According to HSE06, a (110) film of MgAuIn (about 9 Å thick, with Ag for the outermost Au) has a computed band gap of 0.00 eV.

At the LAK level, BaIrO2 (Cmcm, orthorhombic) shows a density of states within about 0.4 eV of the Fermi energy of 0.321 states/eV per atom.